## ThW₂SiC (Cmcm)
derived from Eliashberg theory (on r2SCAN's linear response, with PBEsol's spin-orbit correction) results
Jd (clean limit): 2 MA/cm²

## In₂Te (P3̄m1)
derived from Eliashberg theory (on r2SCAN's linear response, with PBEsol's spin-orbit correction) results
Jd (clean limit): 4 MA/cm²

## BaLaSn (I4/mmm)
derived from Eliashberg theory (on r2SCAN's linear response, with PBEsol's spin-orbit correction) results
Jd (clean limit): 2.58 MA/cm²

## W₂B (I4/m)
derived from Eliashberg theory (on r2SCAN's linear response, with PBEsol's spin-orbit correction) results
Jd (clean limit): 46.5 MA/cm²

## ThRe₂Al₂B (P4/mmm)
derived from Eliashberg theory (on r2SCAN's linear response, with PBEsol's spin-orbit correction) results
Jd (clean limit): 0.00 MA/cm²

## C15 HfW₂
derived from Eliashberg theory (on r2SCAN's linear response, with PBEsol's spin-orbit correction) results
Jd (clean limit): 0.00 MA/cm²

## Sc₃SbTe₂ (Immm)
derived from Eliashberg theory (on r2SCAN's linear response, with PBEsol's spin-orbit correction) results
Jd (clean limit): 1.13 MA/cm²

## C15 ZrW₂
derived from Eliashberg theory (on r2SCAN's linear response, with PBEsol's spin-orbit correction) results
Jd (clean limit): 0.00 MA/cm²

## HfZr₂N (C222₁), spin-orbit: if heavy
derived from Eliashberg theory (on r2SCAN's linear response, with PBEsol's spin-orbit correction) results
Jd (clean limit): 0.00 MA/cm²

## Hf₂Sb₃Te (Cm)
derived from Eliashberg theory (on r2SCAN's linear response, with PBEsol's spin-orbit correction) results
Jd (clean limit): 3 MA/cm²

## Sc₃TaOs₄ (Im3̄m), spin-orbit: if heavy
derived from Eliashberg theory (on r2SCAN's linear response, with PBEsol's spin-orbit correction) results
Jd (clean limit): 0.00 MA/cm²

## Sc3MgAu4 (R-3m)
derived from Eliashberg theory (on r2SCAN's linear response, with PBEsol's spin-orbit correction) results
Jd (clean limit): 6.8 MA/cm²

## BiIn4Se3 (I4/mmm)
derived from Eliashberg theory (on r2SCAN's linear response, with PBEsol's spin-orbit correction) results
Jd (clean limit): 32.9 MA/cm²

## HfTa2N (P4/nmm)
derived from Eliashberg theory (on r2SCAN's linear response, with PBEsol's spin-orbit correction) results
Jd (clean limit): 19 MA/cm²

## IrSi2 (Fm-3m)
derived from Eliashberg theory (on r2SCAN's linear response, with PBEsol's spin-orbit correction) results
Jd (clean limit): 26.9 MA/cm²

## Hf₄Zn₂O (C2/m)
derived from Eliashberg theory (on r2SCAN's linear response, with PBEsol's spin-orbit correction) results
Jd (clean limit): 28.5 MA/cm²